Simulation summary

With DFT-LDA, we obtain for wurtzite Al0.67Sc0.33N with 8.33% La on the cation sublattice ((0001) growth plane, +2% biaxial strain, disorder represented by a single quasi-random Al28Sc16La4N48 supercell) (remark: not checked against measurements) a low-frequency dielectric constant for E ⊥ c, clamped cell of 11.92 and an ε33^S (static) of 17.81.

With DFT (PBEsol), we obtain for wurtzite GaN with Ca on 25% of the cation sites and Hf on 25% of the cation sites (stress-free, one quasi-random Ga24Ca12Hf12N48 cell) (remark: not checked against measurements) a low-frequency dielectric constant for E ⊥ c, clamped cell of 11.74 and an ε33^S (static) of 14.46.

With r2SCAN meta-GGA, we obtain for wurtzite GaN with Be on 16.7% of the cation sites and Sn on 16.7% of the cation sites (stress-free, one quasi-random Ga32Be8Sn8N48 cell) (remark: not checked against measurements) a low-frequency dielectric constant for E ⊥ c, clamped cell of 10.76 and an ε33^S (static) of 12.02.

Calculations on silicon-doped wurtzite AlN (6.25% of the cation sites) with 2.08% compensating cation vacancies ((0001) growth plane, 0% biaxial strain, disorder represented by a single quasi-random Al44Si3N48 supercell) with DFT (PBEsol) (remark: not checked against measurements) yield a low-frequency dielectric constant for E ⊥ c, clamped cell of 8.45 and an ε33^S (static) of 10.00.

With DFT (PBEsol), we obtain for wurtzite ZnO with 25% Mg on the cation sublattice (σ = 0, single SQS configuration, Zn36Mg12O48) (remark: not checked against measurements) a low-frequency dielectric constant for E ⊥ c, clamped cell of 8.38 and an ε33^S (static) of 9.39.

Calculations on Mg/Si co-substituted wurtzite AlN with cation-site fractions of 16.7% Mg and 16.7% Si ((0001) growth plane, -2% biaxial strain, disorder represented by a single quasi-random Al32Mg8Si8N48 supercell) with r2SCAN meta-GGA (remark: not checked against measurements) yield a low-frequency dielectric constant for E ⊥ c, clamped cell of 7.77 and an ε33^S (static) of 9.11.

With r2SCAN meta-GGA, we obtain for Ca,O-codoped wurtzite AlN with 2.08% of the cation sites occupied by Ca and 2.08% of the anion sites by O (σ = 0, single SQS configuration, Al47CaN47O) a low-frequency dielectric constant for E ⊥ c, clamped cell of 7.83 and an ε33^S (static) of 9.35.

Calculations on Zn/Ti co-substituted wurtzite GaN with cation-site fractions of 16.7% Zn and 16.7% Ti ((0001) growth plane, 0% biaxial strain, disorder represented by a single quasi-random Ga32Zn8Ti8N48 supercell) with DFT (PBEsol) (remark: not checked against measurements) yield a low-frequency dielectric constant for E ⊥ c, clamped cell of 12.13 and an ε33^S (static) of 14.15.

With DFT (PBEsol), we obtain for ZnO (wurtzite), Mg content 25% of all cation sites, Mg in alternate (0001) layers only (no external stress, supercell composition Zn36Mg12O48) (remark: not checked against measurements) a low-frequency dielectric constant for E ⊥ c, clamped cell of 8.51 and an ε33^S (static) of 9.29.

With HSE06 hybrid DFT, we obtain for wurtzite GaN with Ca on 4.17% of the cation sites and Si on 4.17% of the cation sites (stress-free, one quasi-random Ga44Ca2Si2N48 cell) (remark: not checked against measurements) a low-frequency dielectric constant for E ⊥ c, clamped cell of 9.44 and an ε33^S (static) of 10.43.

With DFT (PBEsol), we obtain for wurtzite Al0.67Sc0.33N with Ca on 4.17% of the cation sites and Ti on 4.17% of the cation sites (stress-free, one quasi-random Al28Sc16Ti2Ca2N48 cell) a low-frequency dielectric constant for E ⊥ c, clamped cell of 10.53 and an ε33^S (static) of 14.86.

With r2SCAN+rVV10, we obtain for Zn/Nb co-substituted wurtzite GaN with cation-site fractions of 4.17% Zn and 2.08% Nb (σ = 0, single SQS configuration, Ga45Zn2NbN48) (remark: not checked against measurements) a low-frequency dielectric constant for E ⊥ c, clamped cell of 9.96 and an ε33^S (static) of 11.17.